Simulation summary

compound, symmetry, case, method, result
monoclinic Ge4SnSiN8, Pm, -, HSE06@PBE, calculated band gap 3.33 eV
monoclinic Be3MgO4, Cm, "neutral beryllium vacancy (VBe) (site 3 of 3), 32-site supercell, all Δμ = 0 relative to the elemental phases", DFT-PBE, formation energy 7.56 eV
VOCl, -, atomically thin sheet, DFT-PBEsol, lattice constant a 3.284 Å; lattice constant b 3.847 Å; height between the outermost atoms 4.975 Å
CdZnTe2, P3m1, "(11-20) surface, 8.8 Å film", WC, calculated smallest direct gap 1.748 eV
(111) L12 Ti3Au surface, -, 7.0-Å-thick slab, PET-OMAD-S (machine-learned potential), surface energy 1.90 J/m²
(11-20) trigonal Al2InN3 surface, P3m1, 6.5-Å-thick slab, DFT-r2SCAN, electron affinity 3.86 eV
LiPd7, Fm-3m, "neutral Li vacancy, 32-atom cell, Pd-rich", DFT-r2SCAN, formation energy 0.93 eV
HfTi4N5, R-3m, "neutral H interstitial, 40-atom cell, from the pure elements", PET-MAD-S 1.6 (machine-learned potential), formation energy 1.74 eV